Simulation summary

GeIrF6 (R-3) by SevenNet-l3i5 (machine-learned potential) -> formation energy -1.73 eV/atom
Mg2CdZnSe3S (Amm2) by HSE06 -> formation energy -1.12 eV/atom
InGa2AlSb4 (P-42m) by optB88-vdW -> formation energy -0.16 eV/atom
ZnZrRuRh (F-43m) by LDA -> formation energy -0.53 eV/atom
BaY2O2 (I4/mmm) by MACE-MPA-0 (machine-learned potential) -> formation energy -2.41 eV/atom
IrGa2 (Immm) by HSE06 -> formation energy -0.49 eV/atom
Cu2CdSiSTe3 (Cm) by PET-OMat-S (machine-learned potential) -> formation energy -0.25 eV/atom
Rb2YScS4 (P2/m) by PBEsol -> formation energy -1.85 eV/atom
LuScIn2N4 (Cmmm) by r2SCAN -> formation energy -0.98 eV/atom
PoSe2 (C2/m) by optB86b-vdW (remark: doubtful: it relaxed to a cell whose proportions differ from the given one's by over 8%) -> formation energy -0.06 eV/atom
ZrIrCuZn (I-4m2) by vdW-DF-cx -> formation energy -0.45 eV/atom
La6P4TeSe (C2/m) by PET-OMat-S (machine-learned potential) -> formation energy -1.71 eV/atom
ZrSi2CGe2 (Imm2) by PBEsol -> formation energy 0.10 eV/atom
In2B2As3Sb (Cm) by PBEsol -> formation energy 0.20 eV/atom
SnPb2Si (R3m) by PBEsol -> formation energy 0.35 eV/atom
Zr4Ta4CuAu3 (I4mm) by HSE06 -> formation energy -0.27 eV/atom